Relaxed structures from a DFT study of As on P's site at the P core of the 90° Shockley partial in InP (F-43m)

They can include metastable forms and reference structures, such as a clean host or a free molecule. Learned potentials proposed many of the starting structures, and made any amorphous part.

The defect in the dipole's cell (AsIn288P287, charge -2), relaxed in r2SCAN:
576
Lattice="20.4103 -20.5032 0.021 22.9027 20.5032 -0.0398 0 0 16.707" pbc="T T T"
P 11.409 -10.685 0.012
P 25.87 -10.65 0.005
In 21.086 -9.826 0.007
In 28.274 -9.81 0.002
P 21.128 -7.27 0.013
P 28.297 -7.265 0.017
In 8.95 -6.37 0.009
In 23.537 -6.402 0.014
In 30.696 -6.422 0.029
P 23.663 -3.85 0.022
P 30.752 -3.879 0.026
P 8.851 -3.814 0.01
P 16.477 -3.85 -0.001
In 18.924 -2.994 0.009
In 26.069 -2.966 0.011
P 19.345 -0.46 0.003
In 8.183 0.408 0.032
In 21.752 0.434 -0.007
P 22.069 2.983 0.006
P 29.315 2.952 0.029
P 14.998 3.104 -0.01
In 17.377 3.893 0.006
In 24.494 3.85 0.007
P 31.867 6.317 0.019
P 17.442 6.435 0.01
P 24.599 6.413 0.003
In 34.284 7.225 -0.024
In 19.834 7.276 0.002
In 27.02 7.262 0.006
P 12.645 9.794 -0.011
P 19.843 9.827 -0.002
P 27.051 9.828 -0.009
In 15.041 10.625 0.028
In 22.237 10.691 -0.014
In 29.472 10.678 -0.004
P 22.185 13.249 -0.03
P 29.44 13.244 -0.025
In 17.39 14.024 -0.019
P 3.54 -0.439 0.057
P 26.374 -0.429 0.051
In 31.805 3.708 0.078
P 15.008 13.167 0.069
In 33.155 -3.124 0.212
In 14.536 0.592 0.204
As 33.863 -0.578 0.769
In 12.048 0.597 1.468
P 36.041 -0.629 1.725
P 12.748 -3.723 1.93
In 12.669 -6.302 2.028
In 40.889 0.451 2.024
P 11.419 3.039 2.019
In 6.753 3.9 2.032
In 9.064 7.288 2.036
P 20.853 16.636 2.036
In 23.235 17.509 2.035
P 22.875 20.057 2.037
P 17.627 -17.506 2.071
In 20.033 -16.646 2.084
P 19.913 -14.092 2.088
P 27.081 -14.057 2.07
In 15.015 -13.276 2.087
In 22.319 -13.238 2.091
P 15.029 -10.694 2.088
P 22.286 -10.682 2.093
P 29.448 -10.677 2.086
In 31.86 -9.893 2.095
In 10.21 -9.771 2.104
In 17.456 -9.831 2.095
In 24.686 -9.814 2.097
P 31.845 -7.362 2.098
P 17.508 -7.265 2.105
P 24.72 -7.263 2.1
P 10.228 -7.181 2.096
In 19.936 -6.411 2.104
In 27.123 -6.407 2.099
P 20.077 -3.853 2.117
P 27.217 -3.856 2.098
P 5.226 -3.815 2.094
In 36.515 -3.137 2.067
In 22.502 -2.975 2.11
In 29.618 -3.01 2.105
In 7.647 -2.913 2.135
In 15.276 -2.934 2.066
P 29.919 -0.463 2.055
P 15.894 -0.447 2.125
P 22.827 -0.428 2.13
In 4.788 0.434 2.123
In 18.268 0.416 2.121
In 25.238 0.465 2.115
P 4.39 2.979 2.065
P 18.504 2.972 2.094
P 25.676 3.002 2.111
In 35.516 3.703 2.056
In 20.899 3.844 2.1
In 28.141 3.84 2.112
In 13.783 3.94 2.055
P 35.495 6.309 2.055
P 21.005 6.403 2.092
P 28.225 6.411 2.104
P 13.838 6.473 2.088
In 30.67 7.223 2.108
In 16.246 7.255 2.097
In 23.407 7.275 2.091
P 16.248 9.797 2.108
P 23.437 9.837 2.078
P 30.702 9.813 2.083
In 18.637 10.656 2.088
In 25.846 10.699 2.077
P 18.592 13.205 2.075
P 25.813 13.261 2.06
In 20.974 14.082 2.062
In 28.229 14.127 2.065
In 34.228 -6.536 2.203
P 33.001 2.877 2.226
P 7.24 -0.374 2.252
P 34.167 -4.003 2.35
In 32.245 0.415 2.609
P 12.312 -0.421 3.858
In 37.124 0.426 3.919
P 39.605 -0.436 4.03
In 11.642 -2.886 4.09
In 1.153 0.437 4.143
In 28.797 0.416 4.125
P 14.917 2.969 4.129
P 36.851 2.969 4.117
P 7.871 3.107 4.144
In 39.284 3.838 4.109
In 10.262 3.943 4.118
P 10.254 6.483 4.127
In 34.299 7.229 4.149
P 22.181 13.23 4.15
P 29.508 13.316 4.148
In 24.58 14.092 4.148
P 24.449 16.647 4.128
In 19.647 17.525 4.106
P 21.23 -17.516 4.17
In 23.628 -16.656 4.179
P 16.274 -14.103 4.168
P 23.507 -14.103 4.18
In 18.693 -13.247 4.174
In 25.902 -13.245 4.177
P 11.415 -10.682 4.186
P 18.676 -10.687 4.177
P 25.855 -10.695 4.183
In 28.253 -9.863 4.179
In 13.828 -9.773 4.167
In 21.09 -9.83 4.181
P 21.139 -7.273 4.186
P 28.248 -7.326 4.189
P 13.855 -7.188 4.151
In 30.662 -6.584 4.192
In 16.305 -6.371 4.189
In 23.546 -6.4 4.187
In 9.029 -6.238 4.187
P 30.624 -4.066 4.177
P 37.718 -3.913 4.162
P 16.419 -3.808 4.203
P 23.68 -3.846 4.192
P 9.065 -3.631 4.195
In 3.947 -2.989 4.174
In 18.886 -2.974 4.202
In 26.089 -2.98 4.187
P 3.554 -0.446 4.17
P 26.399 -0.431 4.196
In 14.708 0.396 4.203
In 21.72 0.441 4.245
P 29.335 2.949 4.216
P 22.069 2.989 4.196
In 17.311 3.818 4.174
In 24.488 3.87 4.194
P 17.41 6.375 4.182
P 24.606 6.433 4.184
P 31.868 6.354 4.228
In 19.805 7.241 4.179
In 12.652 7.289 4.177
In 27.027 7.294 4.183
P 12.641 9.826 4.182
P 19.832 9.796 4.171
P 27.074 9.863 4.167
In 15.053 10.606 4.202
In 22.225 10.672 4.167
In 29.5 10.732 4.161
P 15.035 13.14 4.238
In 17.399 14.039 4.167
P 19.305 -0.439 4.272
In 31.832 3.769 4.31
In 32.92 -3.127 4.426
In 8.361 0.591 4.381
P 32.227 -0.642 5.086
In 10.842 0.59 5.657
P 30.187 -0.621 6.015
P 36.179 -0.499 6.053
In 40.839 0.434 6.123
P 17.603 -17.516 6.241
In 36.515 -3.049 6.226
P 11.426 3.039 6.182
In 35.637 3.839 6.248
In 13.817 3.857 6.232
P 13.831 6.413 6.249
P 35.555 6.404 6.238
In 9.066 7.285 6.229
P 18.603 13.188 6.243
P 25.803 13.247 6.238
In 20.977 14.091 6.233
In 28.218 14.105 6.232
P 20.851 16.65 6.196
In 23.234 17.524 6.21
P 22.869 20.075 6.181
In 20.018 -16.659 6.256
P 19.903 -14.101 6.265
P 27.081 -14.061 6.28
In 15.068 -13.224 6.258
In 22.312 -13.246 6.269
P 15.052 -10.656 6.252
P 22.28 -10.688 6.272
P 29.45 -10.674 6.272
In 31.856 -9.87 6.297
In 10.214 -9.768 6.273
In 17.479 -9.815 6.265
In 24.68 -9.82 6.269
P 17.53 -7.256 6.262
P 24.712 -7.269 6.278
P 31.845 -7.333 6.307
P 10.228 -7.179 6.273
In 34.242 -6.537 6.335
In 19.956 -6.404 6.274
In 27.118 -6.435 6.283
In 12.668 -6.303 6.264
P 20.106 -3.85 6.275
P 27.195 -3.884 6.288
P 5.205 -3.845 6.255
P 12.735 -3.719 6.273
In 29.597 -3.116 6.265
In 22.534 -2.976 6.288
In 7.615 -2.921 6.261
In 15.241 -2.917 6.314
P 6.995 -0.433 6.315
P 22.928 -0.435 6.301
In 4.63 0.429 6.294
In 18.091 0.429 6.347
In 25.338 0.462 6.312
P 4.38 2.986 6.255
P 18.475 2.972 6.275
P 25.678 3.009 6.285
In 20.881 3.84 6.279
In 6.754 3.893 6.26
In 28.124 3.854 6.277
P 20.995 6.401 6.272
P 28.225 6.421 6.273
In 16.232 7.229 6.27
In 23.399 7.27 6.271
In 30.655 7.274 6.29
P 16.25 9.773 6.281
P 23.432 9.831 6.259
P 30.696 9.848 6.259
In 18.638 10.639 6.258
In 25.843 10.687 6.256
P 34.203 -3.998 6.408
P 15.633 -0.379 6.435
P 33.222 2.937 6.385
In 33.885 0.451 6.693
P 10.571 -0.436 8.032
In 37.38 0.398 8.111
P 21.217 -17.518 8.349
In 13.842 -9.8 8.348
P 13.894 -7.229 8.328
P 37.721 -3.942 8.292
In 11.267 -2.904 8.263
P 39.77 -0.454 8.25
P 26.635 -0.425 8.31
In 1.117 0.43 8.346
In 29.133 0.421 8.303
P 36.883 2.933 8.315
P 7.928 2.984 8.325
P 29.389 2.976 8.332
P 14.995 3.106 8.347
In 10.288 3.898 8.282
In 39.289 3.85 8.304
P 10.25 6.444 8.31
In 12.651 7.255 8.336
In 34.304 7.251 8.331
P 27.051 9.827 8.349
In 22.235 10.696 8.345
P 29.439 13.249 8.331
P 22.185 13.253 8.328
In 17.398 14.016 8.323
In 24.588 14.108 8.325
P 24.46 16.664 8.303
In 19.655 17.492 8.289
In 23.612 -16.653 8.359
P 16.281 -14.09 8.35
P 23.511 -14.094 8.358
In 18.7 -13.236 8.356
In 25.894 -13.192 8.352
P 11.416 -10.665 8.366
P 18.678 -10.674 8.358
P 25.875 -10.645 8.359
In 21.094 -9.819 8.362
In 28.279 -9.803 8.358
P 21.144 -7.259 8.367
P 28.308 -7.253 8.373
In 8.95 -6.367 8.365
In 16.336 -6.396 8.356
In 23.557 -6.39 8.372
In 30.713 -6.417 8.393
P 30.784 -3.858 8.39
P 8.85 -3.812 8.366
P 16.485 -3.843 8.356
P 23.709 -3.832 8.377
In 3.967 -2.977 8.351
In 18.934 -2.987 8.371
In 26.128 -2.956 8.389
P 19.359 -0.453 8.37
P 3.541 -0.438 8.415
In 8.183 0.408 8.388
In 21.77 0.437 8.379
P 22.069 2.989 8.368
In 31.867 3.788 8.421
In 17.372 3.899 8.365
In 24.491 3.86 8.377
P 17.439 6.44 8.365
P 24.597 6.42 8.363
P 31.879 6.372 8.366
In 19.829 7.282 8.36
In 27.021 7.262 8.369
P 12.642 9.795 8.353
P 19.841 9.832 8.355
In 15.049 10.598 8.366
In 29.47 10.685 8.354
P 15.024 13.135 8.391
In 33.203 -3.112 8.567
In 14.528 0.596 8.565
P 34.002 -0.647 9.058
In 12.043 0.598 9.826
P 36.03 -0.657 10.009
P 12.75 -3.72 10.284
P 17.621 -17.507 10.426
In 20.029 -16.646 10.439
P 19.913 -14.091 10.442
P 27.08 -14.054 10.426
In 15.031 -13.263 10.441
In 22.319 -13.234 10.446
P 15.04 -10.682 10.442
P 22.293 -10.677 10.447
P 29.444 -10.672 10.443
In 17.467 -9.821 10.449
In 12.671 -6.298 10.383
In 36.543 -3.164 10.395
In 15.277 -2.93 10.42
P 30.122 -0.447 10.446
In 25.437 0.433 10.431
In 40.854 0.446 10.372
P 4.389 2.98 10.421
P 11.416 3.041 10.375
P 25.717 2.991 10.445
In 35.539 3.729 10.399
In 6.752 3.903 10.387
In 13.779 3.942 10.41
P 35.515 6.33 10.404
P 21.003 6.411 10.449
P 28.245 6.383 10.444
P 13.836 6.475 10.444
In 9.062 7.292 10.392
P 23.436 9.84 10.436
P 30.705 9.82 10.438
In 18.632 10.661 10.443
In 25.847 10.698 10.435
P 18.585 13.212 10.431
P 25.812 13.261 10.418
In 20.968 14.088 10.417
In 28.227 14.127 10.423
P 20.842 16.642 10.39
In 23.226 17.513 10.389
P 22.85 20.06 10.386
In 31.85 -9.877 10.457
In 10.213 -9.766 10.462
In 24.693 -9.804 10.453
P 17.523 -7.255 10.458
P 24.738 -7.251 10.456
P 31.832 -7.344 10.476
P 10.23 -7.177 10.451
In 34.242 -6.602 10.523
In 19.952 -6.401 10.458
In 27.141 -6.384 10.463
P 5.224 -3.815 10.452
P 20.11 -3.842 10.468
P 27.277 -3.833 10.47
In 22.543 -2.963 10.466
In 29.694 -2.982 10.512
In 7.646 -2.913 10.492
P 15.893 -0.443 10.479
P 22.967 -0.424 10.451
In 4.786 0.434 10.481
In 18.265 0.423 10.477
P 33.048 2.931 10.533
P 18.503 2.979 10.451
In 28.184 3.802 10.468
In 20.898 3.853 10.458
In 30.678 7.233 10.473
In 16.243 7.258 10.454
In 23.405 7.278 10.451
P 16.245 9.8 10.464
P 34.229 -4.091 10.629
P 7.239 -0.374 10.607
In 32.554 0.422 10.833
P 12.31 -0.421 12.214
In 37.052 0.395 12.295
In 11.641 -2.886 12.444
P 39.566 -0.437 12.377
P 21.227 -17.515 12.525
In 23.626 -16.653 12.533
P 16.271 -14.113 12.523
P 23.509 -14.099 12.534
In 18.69 -13.251 12.529
In 25.903 -13.235 12.531
P 11.421 -10.681 12.539
P 18.679 -10.689 12.531
P 25.862 -10.684 12.538
In 13.831 -9.77 12.521
In 21.093 -9.827 12.536
In 28.259 -9.837 12.537
P 21.15 -7.269 12.539
P 13.859 -7.184 12.503
In 16.31 -6.367 12.54
In 23.559 -6.39 12.544
In 9.029 -6.24 12.542
P 37.704 -3.906 12.527
P 23.715 -3.838 12.546
P 9.064 -3.633 12.549
In 3.938 -2.989 12.529
In 18.897 -2.969 12.544
P 3.541 -0.445 12.521
P 26.545 -0.427 12.545
In 1.136 0.436 12.493
In 21.775 0.432 12.547
P 14.917 2.97 12.482
P 22.087 2.985 12.536
P 36.831 2.952 12.471
P 7.87 3.108 12.497
In 17.308 3.826 12.529
In 24.514 3.849 12.536
In 39.265 3.823 12.466
In 10.26 3.945 12.473
P 17.407 6.384 12.541
P 24.616 6.417 12.528
P 10.253 6.485 12.481
In 19.802 7.247 12.535
In 34.305 7.229 12.503
In 12.65 7.294 12.531
In 27.04 7.273 12.527
P 12.639 9.829 12.535
P 19.826 9.803 12.528
P 27.079 9.847 12.516
In 22.221 10.677 12.523
In 29.502 10.726 12.52
P 22.173 13.235 12.506
P 29.509 13.311 12.504
In 17.387 14.046 12.522
In 24.574 14.094 12.502
P 24.44 16.649 12.482
In 19.633 17.529 12.463
P 28.263 -7.299 12.551
In 30.66 -6.481 12.566
P 30.714 -3.969 12.598
P 16.427 -3.804 12.551
In 26.134 -2.959 12.567
P 19.343 -0.437 12.602
In 14.706 0.398 12.555
P 29.373 2.943 12.571
P 31.882 6.345 12.574
In 15.052 10.608 12.563
P 15.027 13.138 12.598
In 33.096 -3.091 12.679
In 29.033 0.361 12.65
In 8.361 0.591 12.736
In 31.854 3.75 12.653
P 32.597 -0.689 13.031
In 10.842 0.591 14.012
P 36.24 -0.493 14.504
In 40.811 0.427 14.475
P 11.427 3.04 14.535
P 22.852 20.075 14.532
P 17.592 -17.52 14.598
In 20.008 -16.663 14.609
P 19.901 -14.103 14.619
P 27.081 -14.06 14.632
In 15.059 -13.233 14.611
In 22.309 -13.245 14.622
P 15.049 -10.663 14.604
P 22.283 -10.687 14.627
P 29.449 -10.673 14.624
In 31.851 -9.857 14.645
In 10.213 -9.775 14.627
In 17.475 -9.819 14.617
In 24.683 -9.81 14.622
P 17.527 -7.26 14.613
P 24.722 -7.259 14.635
P 10.229 -7.185 14.626
In 19.953 -6.407 14.623
In 27.126 -6.394 14.639
In 12.668 -6.305 14.616
P 20.1 -3.854 14.62
P 5.203 -3.846 14.606
P 12.737 -3.72 14.625
In 22.528 -2.98 14.625
In 36.51 -3.042 14.61
In 7.613 -2.922 14.614
In 29.631 -2.89 14.646
P 22.925 -0.442 14.627
In 4.626 0.428 14.643
In 25.344 0.442 14.612
P 4.38 2.985 14.607
P 18.481 2.97 14.62
P 25.694 2.994 14.63
In 20.891 3.833 14.618
In 28.149 3.841 14.637
In 35.606 3.817 14.608
In 6.753 3.894 14.612
In 13.818 3.858 14.585
P 13.832 6.413 14.6
P 21 6.396 14.619
P 28.229 6.413 14.624
P 35.55 6.389 14.593
In 16.229 7.24 14.631
In 30.665 7.248 14.644
In 9.065 7.288 14.582
In 23.406 7.261 14.615
P 16.243 9.786 14.65
P 23.433 9.824 14.607
P 30.7 9.83 14.614
In 18.632 10.648 14.615
In 25.845 10.68 14.602
P 18.591 13.197 14.602
P 25.802 13.241 14.586
In 20.967 14.096 14.589
In 28.216 14.102 14.584
P 20.835 16.654 14.557
In 23.22 17.525 14.565
P 31.841 -7.325 14.655
In 34.237 -6.523 14.7
P 27.252 -3.852 14.659
In 15.243 -2.917 14.661
P 6.992 -0.434 14.666
P 30.201 -0.443 14.734
In 18.107 0.426 14.675
P 33.196 2.915 14.739
P 34.202 -3.999 14.772
P 15.644 -0.38 14.779
In 33.847 0.403 14.87
P 10.571 -0.437 16.385
In 37.406 0.414 16.537
In 11.268 -2.906 16.614
P 39.791 -0.452 16.631
In 28.811 0.394 16.616
In 10.289 3.898 16.635
P 21.215 -17.52 16.699
In 23.611 -16.656 16.71
P 16.276 -14.091 16.705
P 23.509 -14.097 16.711
In 18.695 -13.24 16.71
In 25.892 -13.196 16.705
P 18.671 -10.68 16.711
In 13.833 -9.812 16.7
P 13.888 -7.239 16.68
In 16.329 -6.403 16.707
P 37.707 -3.937 16.681
In 3.966 -2.977 16.701
In 1.115 0.428 16.691
P 36.872 2.94 16.683
P 7.929 2.983 16.677
In 39.279 3.852 16.663
P 10.252 6.444 16.661
In 12.654 7.254 16.686
In 24.587 14.105 16.674
P 24.46 16.661 16.651
In 19.645 17.494 16.659
